DFT results

Q: What does optB88-vdW give for a sheet of InS (two layers, turned 180°, S over In)?
A: The adhesion energy between the two layers is 0.329 J m-2.